rev-vdW-DF2 gives Al(C2H5)(hfac) adsorbed on Al-terminated θ-CuAl2(001) (hfac: hexafluoroacetylacetonate) a shortest bond from adsorbate Al to surface Al of 2.67 angstrom, a smallest bond length between O of the adsorbate and Al of the surface of 1.89 angstrom, a smallest bond length between C of the adsorbate and Al of the surface of 2.23 angstrom, an Al–C bond length in the adsorbate of 1.96 angstrom, a longest C-C bond length in the adsorbate of 1.54 angstrom and a longest aluminum-oxygen bond length in the adsorbate of 1.88 angstrom.